First-principles data

* MgLa2Zn3Al4 (space group C222): DFT (r2SCAN) unit cell dimension a 6.130 Å, length of lattice vector b 6.136 Å, lattice parameter c 11.06 Å
* SrIr2Zn (space group R-3m, #166), neutral vacant Ir site (Va_Ir), 32-atom cell, chemical potentials of the pure elements: DFT (r2SCAN) formation enthalpy 0.94 eV
* CdHfF6 (space group Fm-3m, #225), (001)-oriented surface, 12.6 Å thin film: HISS+SOC ionization potential (IP) 11.95 eV
* Sr2HfSnO6 (space group P21/c, #14), neutral Sn-on-Sr antisite (Sn_Sr), 40-atom supercell: HISS calculated largest energy gap near the Fermi level 5.601 eV, calculated electronic gap between occupied and empty levels 5.601 eV
* Na2MnSnSe4 (space group P-4, #81): DFT-PBEsol maximum local spin moment 4.113 μ_B
* Sr3Mg2Au3Sn (space group Amm2), (010) surface, 6.7 Å film: DFT-PBEsol workfunction 2.76 eV
* Pt2CuAl (space group P4/mmm, #123): BEEF-vdW electronic DOS in a window of about ±0.4 eV centered on the Fermi energy 0.218 states/eV per atom
* NbS2 (space group R3m), sheet, 2 layers: vdW-DF2 energy of cleavage 0.41 J/m^2
* Mg3ZnGa4 (space group P-1, #2), neutral Ga-on-Zn antisite (Ga_Zn), 32-atom cell, chemical potentials of the pure elements: DFT-PBEsol formation enthalpy -0.11 eV
* YGa3 (space group Pm-3m), neutral Ga vacancy, 32-atom cell, Y-rich: DFT-PBEsol formation enthalpy 0.47 eV
* Zr3Pd5 (space group P4/mmm): DFT-PBEsol enthalpy of formation -0.75 eV per atom
* SnSi2Ge3 (space group Pm, #6): DFT-PBEsol enthalpy of formation 0.06 eV per atom
* CaPt2GaSi (space group P4/nmm, #129): rev-vdW-DF2 electronic DOS in a window of about ±0.2 eV centered on the Fermi energy 0.556 states/eV per atom
* InGa4As3Sb2 (space group R3m, #160), (11-20)-oriented surface, 6.3 Å thin film: DFT (r2SCAN) electron affinity χ 4.58 eV
* TiAl3-type VPd3, Au-on-Pd substitution (Au_Pd) (site 1 of 2), sublattice concentration 1/24: hybrid DFT (HSE06) electronic DOS in a window of about ±0.4 eV centered on the Fermi energy 0.365 states/eV per atom, near-E_F spin polarization 18.53 %, maximum local spin moment 1.348 μ_B
* Cs2TiSb2 (space group Ibam, #72), neutral vacant Cs site (Va_Cs), 30-atom cell, chemical potentials of the pure elements: DFT (r2SCAN) formation enthalpy 2.01 eV